Calculated properties

Crystal	System	Method	Remark	Result
[Fe(H₂O)₆]³⁺ + NCS⁻ ⇌ [Fe(NCS)(H₂O)₅]²⁺ + H₂O in water	ligand, in any protonation state: thiocyanate	LC-ωPBE-D3(BJ)/SMD//B3LYP-D4 with no outer waters	the same calculation in ωB97M-V/SMD missed its lab check; the method's mean absolute error on like measurements is 8.8 log units	log₁₀ K_bind (25 °C) 11.4
[Cu(H₂O)₆]²⁺ + HS⁻ = [Cu(HS)(H₂O)₄]⁺ + 2 H₂O (aqueous)	ligand, in any protonation state: sulfide	PBE0-D3(BJ)/SMD//B3LYP-D4 with no outer waters	the same calculation in ωB97M-V/SMD missed its lab check; the method's mean absolute error on like measurements is 8.8 log units	log₁₀ K_bind (25 °C) 18.0
[Ce(H₂O)₈]³⁺(aq) + NH₂OH(aq) ⇌ [Ce(NH₂OH)(H₂O)₇]³⁺(aq) + H₂O	ligand, in any protonation state: hydroxylamine	ωB97M-V/SMD//B3LYP-D4 with no outer waters	this method missed its lab check; the method's mean absolute error on like measurements is 8.1 log units	log₁₀ K_bind (25 °C) -0.2; standard Gibbs energy of reaction (ΔrG°) at 25 °C 0.9 kJ mol⁻¹
[Ru(H₂O)₆]³⁺ + C₂H₂N₃⁻ ⇌ [Ru(C₂H₃N₃)(OH)(H₂O)₄]²⁺ + H₂O in water	ligand, in any protonation state: 1,2,3-triazole	ωB97M-V/SMD//B3LYP-D4 with 12 explicit outer waters	this method missed its lab check; the method's mean absolute error on like measurements is 1.8 log units	log₁₀ K_bind (25 °C) 15.9; standard Gibbs energy of reaction (ΔrG°) at 25 °C -91.0 kJ mol⁻¹
aqueous equilibrium [GaCl5]²⁻ + Cl⁻ ⇌ [GaCl6]³⁻	-	ωB97M-V/SMD//B3LYP-D4 with no outer waters	this method missed its lab check; the method's mean absolute error on like measurements is 8.1 log units	log₁₀ K_bind (25 °C) -9.4; standard Gibbs energy of reaction (ΔrG°) at 25 °C 53.7 kJ mol⁻¹
[Cr(H₂O)₆]³⁺(aq) + C₃H₄N₂(aq) ⇌ [Cr(C₃H₄N₂)(H₂O)₅]³⁺(aq) + H₂O	ligand, in any protonation state: imidazole	LC-ωPBE-D3(BJ)/SMD//B3LYP-D4 with no outer waters	the same calculation in ωB97M-V/SMD missed its lab check; the method's mean absolute error on like measurements is 8.8 log units	log₁₀ K_bind (25 °C) 8.2
[Co(H₂O)₆]²⁺ + C₂H₃O₃⁻ = [Co(C₂H₃O₃)(H₂O)₄]⁺ + 2 H₂O (aqueous)	ligand, in any protonation state: glycolate	r²SCAN-D4/SMD//B3LYP-D4 with no outer waters	the same calculation in ωB97M-V/SMD missed its lab check; the method's mean absolute error on like measurements is 8.8 log units	log₁₀ K_bind (25 °C) 6.0
aqueous equilibrium [Ru(H2O)6]³⁺ + C6H5O7³⁻ ⇌ [Ru(C6H5O7)(H2O)3] + 3 H2O	ligand, in any protonation state: citrate	r²SCAN-D4/SMD//B3LYP-D4 with 12 explicit outer waters	the same calculation in ωB97M-V/SMD missed its lab check; the method's mean absolute error on like measurements is 1.9 log units	log₁₀ K_bind (25 °C) 23.5